{"compound": "wurtzite aluminum nitride", "system": "K_Al, charge -1, spin 1/2, about Cs symmetry, nucleus: N with 4 Al at 1.86 to 1.90 Å, 2.73 Å from the atom with the most spin, mean of 2 alike", "method": "HSE06", "¹⁴N isotropic hyperfine coupling constant [MHz]": 4.67, "axial part b of the ¹⁴N hyperfine interaction (A∥ = a_iso + 2b) [MHz]": 2.64, "¹⁴N nuclear quadrupole coupling constant [MHz]": -0.24, "quadrupolar asymmetry parameter ηQ": 0.34, "∫(ρ↑ − ρ↓) dV over the atom's Voronoi cell [electrons]": 0.044, "Ns↑ − Ns↓ in the atom's PAW sphere [electrons]": 0.002}